Calculated properties

HSE06 predicts that Ru2CuAl (space group P4/mmm) (remark: doubtful: it includes the strain energy of another functional's geometry) has a ΔHf of -0.17 eV atom⁻¹.
SevenNet-l3i5 (machine-learned potential) gives MgB2Se4 (space group No. 87) a bulk modulus B of 20 GPa.
r2SCAN gives In3AlN2Sb2 (space group Cm) a density of 5.961 g/cm^3, an average nearest-neighbor distance of 2.252 Å, a unit-cell parameter a of 15.53 Å, a lattice constant b of 3.329 Å, a unit-cell parameter c of 7.618 Å and a cell angle beta (conventional cell) of 114.6 degrees.
r2SCAN gives titanium niobium aluminum carbide (TiNb2AlC2) (space group No. 194) (shear strain of +2.25% between the [1-100] and [0001] directions) a DOS within ~0.4 eV of EF of 0.289 states/eV per atom, a strain energy Es of 3.196 meV atom⁻¹ and a shear component of the stress tensor of 3.474 GPa.
LDA+U+SOC predicts that a free-standing 2D crystal of AmOBr has an ionization energy of 6.34 eV.
SevenNet-l3i5 (machine-learned potential) gives Mg3Ag2P2Te (space group P4/mmm) a C11 of 111.0 GPa, a C12 of 47.19 GPa, a C13 of 44.32 GPa, a C33 of 86.77 GPa and a C44 of -37.95 GPa.
MGGAC predicts that SnGe4SSe4 (space group No. 160) has a calculated E_gap of 0.45 eV.
PBEsol gives Ag2MnSiSSe3 (space group Cm) a ΔHf of -0.28 eV atom⁻¹.
PBEsol predicts that hafnium ruthenium silicide (HfRu5Si4) (space group No. 123) has a ΔHf of -0.69 eV atom⁻¹.
HSE06 predicts that vacancy-ordered double perovskite Rb2MoBr6 has a ΔHf of -1.29 eV atom⁻¹.
PBEsol predicts that yttrium scandium sulfide (YSc2S3) (space group No. 164) has a ΔHf of -2.03 eV atom⁻¹.
PBEsol predicts that GdSn (space group Pm-3m) has a DOS within ~0.2 eV of EF of 1.425 states/eV per atom, a ⟨vF⟩ of 3.577 10⁵ m/s, a spin polarization around the Fermi energy of 13.30 % and a maximum local spin moment of 7.106 Bohr magnetons.
PBEsol predicts that the Co-Au-Al compound CoAuAl (space group No. 216) (remark: not the ground state) has a DOS within ~0.2 eV of EF of 1.752 states/eV per atom, a ⟨vF⟩ of 1.786 10⁵ m/s, a spin polarization around the Fermi energy of -73.92 % and a maximum local spin moment of 1.409 Bohr magnetons.
HSE06 gives CuAg3Cd2Ge2S2Te6 (space group No. 1) (at p = 8 GPa) a calculated E_gap of 1.28 eV.
PBEsol gives InSbF6 (space group No. 12) (-3% axial strain in the [100] direction) (remark: doubtful) a directionally averaged hole effective mass (harmonic mean) of 1.246 m_e.
PBEsol predicts that Ga6AsBi5 (space group C222) (on the lattice of Ga6AsSb5) has a DOS within ~0.4 eV of EF of 0.075 states/eV per atom.